## bilayer of HfSSe (S-Hf-Se from the bottom) on HfSSe (Se-Hf-S from the bottom) in AcB BcA stacking, anion positions in capital letters, lowest atomic plane first
HSE06-D3(BJ) on r2SCAN+rVV10 geometries results
remark: not checked against measurements; sensitive to the layer spacing, which this method didn't relax
energy relative to AcB CaB stacking: 100.58 meV per unit cell